intermetallic RhCo4Pt3 [C2/m], (010) face, 6.6 Å film by MACE-MPA-0 (machine-learned potential) → specific surface energy 2.1 J/m2
UPd2Ge2 [I4/mmm], (100) surface, 6.1 Å film by PBEsol (remark: not the ground state) → avg. NN distance rNN 2.556 Å, height difference between the highest and lowest nuclei in the film 4.602 Å, min. internuclear distance 2.414 Å
Ba2NiSbO6 [Fm-3m], substitutional silicon on the antimony site, 1 in 4 by r2SCAN → a-axis lattice constant 7.947 Å, mean dopant–neighbour distance over the 6 closest atoms 1.867 Å, relative change in mean atomic volume -2.774 %
Y10In3Te3 (yttrium indium telluride) [P-62m], neutral indium antisite on the tellurium site, 32-atom cell, from the pure elements by r²SCAN+D3(BJ)-ATM → ΔEf 1.5 eV
intermetallic RuCo2Ni3Al6 [Pmm2], neutral nickel monovacancy (next to 8 Al, 2 Co, 3 Ni and 1 Ru), 24-atom cell by r2SCAN → density of states within about 0.4 eV of the Fermi energy 0.374 states/eV per atom, spin polarisation in the vicinity of the Fermi level 8.37 %
MgHg2Zn2Se5 (magnesium mercury zinc selenide) [I-4m2], (100) face, 4.2 Å film by HSE06 → specific surface energy 0.2 J/m2
Ta3Nb5N8 (tantalum niobium nitride) [P-6m2] by PBEsol → density of states within about 0.4 eV of the Fermi energy 0.202 states/eV per atom
intermetallic SrMg2Zn9 [C2/m], neutral helium interstitial, 36-atom cell, from the pure elements by r2SCAN → ΔEf 1.8 eV
Rh5PtAl6 [C2/m], Ga substituting for Al (next to 6 Al, 1 Pt and 7 Rh), 1 in 18 by HSE06 → density of states within about 0.4 eV of the Fermi energy 0.234 states/eV per atom
intermetallic Zr4TiIn5 [P4/mmm], (110) face, 4.4 Å film by r2SCAN → avg. NN distance rNN 3.038 Å, height difference between the highest and lowest nuclei in the film 2.272 Å, min. internuclear distance 2.839 Å
TaPt [Pmma], (110) surface, 9.5 Å film by HSE06 → density of states within about 0.2 eV of the Fermi energy 0.713 states/eV per atom
intermetallic ZrTiPd6 [P63/mmc] by optB88-vdW (remark: doubtful: it includes the strain energy of another functional's geometry) → energy relative to the composition-weighted average of TiPd3 and ZrPd3 in their P63/mmc forms 11.46 meV/atom